Computed values

Cu6GeWSe8 (F-43m, No. 216) was studied in BEEF-vdW (remark: doubtful: the gap is so narrow that the bands may be crossed or inverted), where its calculated minimum direct band gap equals 0.119 eV.
chalcopyrite cadmium silicon diarsenide (at 4 GPa) was studied in r²SCAN, where its calculated minimum direct band gap equals 1.327 eV. Experimentally, CdSiAs2 (I-42d) at ambient pressure has a band gap of 1.6 eV.
MgLa2BaS5 (I4/mcm, No. 140) (+2% uniaxial strain along [110]) was studied in MS1, where its calculated minimum direct band gap equals 1.958 eV.
Within GGA-PBEsol, Mo2PbSrO8 (I-4, No. 82) (-0.8% uniaxial strain along [001]) is found to have a calculated minimum direct band gap of 3.208 eV.
Within EV93, SiBi4Te7 (P-3m1) (-1.5% biaxial strain in the (0001) plane) is found to have a calculated minimum direct band gap of 0.846 eV.
Within GW (G₀W₀@r2SCAN), GaAlHgSe2Te2 (C2, No. 5) is found to have a calculated minimum direct band gap of 2.077 eV.
thortveitite (Sc2Si2O7) (C2/m) (at 10 GPa) was studied in r2SCANh, where its calculated minimum direct band gap equals 6.476 eV.
Within HSE, Mg2SeS (Pmc2_1, No. 26) is found to have a calculated minimum direct band gap of 4.029 eV, a direction-averaged hole mass mh (harmonic mean) of 0.698 m0 and a median energy of optical excitations of 7.807 eV.
Within HSE, SnMg5S4Te2 (P3m1, No. 156) is found to have a calculated minimum direct band gap of 1.927 eV.
Within optB88-vdW, RbF5 (I41/amd) is found to have a calculated minimum direct band gap of 0.987 eV.
Within HSE06+D3(BJ), C6H14N2Te10 (P-1) (-2.4% uniaxial strain along [100]) is found to have a calculated minimum direct band gap of 1.340 eV.
BaRhO6I (P312) (at 15 GPa) was studied in DD-r2SCANH, where its calculated minimum direct band gap equals 4.914 eV.